DFT results

r2SCAN+U gives Cs3NiO2(O2)2 (P-1) (remark: the magnetic order is undecided) a magnetic moment of 0.2 Bohr magnetons per atom.
r2SCAN+rVV10 predicts that ThC2O6 (C2/c) has a magnetic moment of 0.0 Bohr magnetons per atom.
HSE06 predicts that hexagonal potassium bismuthide (P6_3/mmc) has a magnetic moment of 0.0 Bohr magnetons per atom.
r²SCAN gives TlPaF6 (P42/m) a magnetic moment of 0.0 Bohr magnetons per atom.
HSE06 predicts that chromium(III) sulfide (R-3c) has a magnetic moment of 1.2 Bohr magnetons per atom.
r²SCAN predicts that Rh3Si2 (rhodium silicide) (P-3m1) has a magnetic moment of 0.0 Bohr magnetons per atom.
r²SCAN predicts that HfPt2B (hafnium platinum boride) (P6_222) has a magnetic moment of 0.0 Bohr magnetons per atom.
r2SCAN+U gives NiCoF6 (nickel cobalt fluoride) (P-31c) a magnetic moment of 0.4 Bohr magnetons per atom.